Simulation summary

## PdHf₁₅O₃₂(11-3) (space group P1, #1)
r²SCAN results
remark: may be polar
surface energy: 1.33 J/m²

## Li₄CdGe₂Te₃S₄ (space group C2, #5)
r2SCAN+rVV10 results
volume: 24.4 Å³ per atom

## Li2BeSiSe4 (space group I-4)
HSE06 with spin-orbit coupling results
band gap with spin-orbit coupling in HSE06: 3.49 eV
spin splitting at the valence edge in HSE06: 6 meV
linear coefficient of the valence edge's spin splitting in HSE06: 0.20 eV Å
share of Rashba's pattern in the valence edge's spins in HSE06: 0.00 %
share of the valence edge's spins on one axis in HSE06: 50 %
overall share of the valence edge's spins on one axis in HSE06: 50 %

## Zr3Co34Ga33 (space group P4/m)
r²SCAN results
shear modulus: 82 GPa
Young's modulus: 211 GPa

## FeCo4Pt4 (space group C2/m)
r²SCAN results
bulk modulus: 217 GPa

## (H₃O)₄(N₂O₅)(NO₃)₄ (space group C2, #5)
r2SCAN+rVV10 results
shear modulus: 6 GPa
Young's modulus: 15 GPa

## Li₂Al₂Ta₂O₉ (space group P-3c1, #165)
r²SCAN results
bulk modulus: 121 GPa

## rhombohedral Bi2Te3 (space group R-3m)
r2SCAN+rVV10 results
net magnetic moment: 0.00 μB per atom

## AgIn7Ge7O24(SO4) (space group P1), (01-2) surface
r²SCAN results
surface energy: 0.89 J/m²

## BaSrTeO₅ (space group Pnma, #62)
r²SCAN results
shear modulus: 51 GPa
Young's modulus: 129 GPa

## Ti₈Sn₁₅MoO₄₈ (space group Cmm2, #35)
HSE06 results
density: 6.12 g/cm³

## Mg₅Zn₃Ta₄O₁₈ (space group P3, #143)
r²SCAN results
net magnetic moment: 0.00 μB per atom

## ScHf4N4 (space group I4/m)
r²SCAN results
net magnetic moment: 0.00 μB per atom

## Li₂Ti₂As₂O (space group I4/mmm, #139)
r²SCAN results
density: 4.10 g/cm³
energy above competing phases: 50 meV/atom
cohesive energy: 4.48 eV/atom

## Hf2BiH (space group P4/nmm)
r2SCAN+rVV10 results
bulk modulus: 55 GPa

## CsGdF4 (space group P21/m)
r²SCAN results
remark: the magnetic order is undecided
largest atomic moment: 6.84 μB
magnetisation: 0.00 T
lead of parallel spins over the best other order: 0.0 meV per magnetic atom